Calculated properties

* clean (0001) surface of ruthenium, inhibitor layer of benzoic acid (bound by PhCOOH → C7H5O2* + ½ H2), 1.57 nm² cell, 0.6 molecules per nm²: r2SCAN+rVV10 average oxygen–ruthenium distance for the bonds that attach the adsorbate to the surface 2.10 Å, average carbon–ruthenium distance for the bonds that attach the adsorbate to the surface 2.29 Å, Bader charge of the largest adsorbed moiety of a molecule, averaged over the molecules -1.15 e, change in the cell's dipole moment from the uninhibited surface (positive if its positive end points outward) 0.37 e Å